At the r2SCAN+U level, FePd3O6 (Cmmm, #65) shows an electron effective mass along [100] of 0.74 m_0, a m_e*[010] of 0.75 m_0 and an electron effective mass along the c axis of 1.6 m_0.
At the r2SCAN level, Rb2U3RuO12 (R-3m, #166) shows a m_e* in the ab plane of 6.5 m_0 and an electron effective mass along the c axis of 1.9 m_0.
At the r2SCAN+U level, NaCo(SO4)2 (C2/m, #12) shows an electron effective mass along [100] of 2.6 m_0 and a m_e*[010] of 5.1 m_0.
According to r2SCAN, K2AmTe3O12 (R-3m, #166) has a m_e* in the ab plane of 6.9 m_0 and an electron effective mass along the c axis of 4.2 m_0.
According to r2SCAN+rVV10, Rb3PrPm2Te6 (C2/m, #12) has a m_e*[010] of 0.42 m_0, an electron effective mass along [100] of 0.42 m_0 and an effective electron mass along c* of 0.72 m_0.
At the r2SCAN+rVV10 level, AgIBr2 (C2/m, #12) shows an electron effective mass at 15° from [101] of 0.12 m_0, a m_e*[010] of 1.2 m_0 and an electron effective mass at 20° from [10−1] of 2.6 m_0.
According to r2SCAN+rVV10, C10H11NO2S (P-1, #2) has an effective mass m_n* for electrons 14° away from the c axis of 6.2 m_0, an electron effective mass at 22° from [110] of 30 m_0 and an electron effective mass at 23° from the normal to the ac plane of 49 m_0.
According to r2SCAN+rVV10, Tl2RaBr8 (C2/m, #12) has a conduction-band effective mass at 5° from the a axis of 0.26 m_0, a m_e*[010] of 0.38 m_0 and an electron mass 5° off the ab-plane normal of 1.1 m_0.
At the r2SCAN+rVV10 level, C30H28N6NiO4S2 (P-1) shows a conduction-band effective mass at 5° from the a axis of 2.3 m_0 and an electron effective mass at 13° from the normal to the ac plane of 17 m_0.
At the r2SCAN level, Ag2CdSiSe2S2 (Fmm2, #42) shows a m_e*[010] of 0.16 m_0, an electron effective mass along [100] of 0.18 m_0 and an electron effective mass along the c axis of 0.21 m_0.
According to r2SCAN+U, FrNiCoF6 (Imma, #74) has an electron effective mass along [100] of 3.1 m_0.
At the r2SCAN+rVV10 level, CuSO4·5H2O (P-1) shows an electron effective mass at 15° from [110] of 39 m_0.
According to r2SCAN+rVV10, C10H6Cl2N2S2 (P-1, #2) has an electron mass 18° off the ab-plane normal of 0.50 m_0, an electron effective mass at 16° from the b axis of 1.6 m_0 and an electron mass in a direction 2° away from the perpendicular to the b–c plane of 9.2 m_0.
At the r2SCAN level, BaEr2CuO5 (Er211) (Pnma, #62) shows a m_e*[010] of 6.6 m_0 and an electron effective mass along [100] of 15 m_0.
According to r2SCAN, Na4CrIr3S8 (R-3m) has a m_e* in the ab plane of 0.70 m_0 and an electron effective mass along the c axis of 1.4 m_0.
According to r2SCAN, Li5AmO6 (C2/m) has an electron effective mass at 5° from [101] of 2.2 m_0, an electron effective mass at 5° from [10−1] of 3.2 m_0 and a m_e*[010] of 6.1 m_0.